First-principles data

zinc-blende mercury selenide, +2.4% biaxial strain in the (001) plane; PET-OMat-S (machine-learned potential); energy relative to the unstrained structure: 3.986 meV/atom; mean in-plane normal stress in the tension-positive convention: 0.875 GPa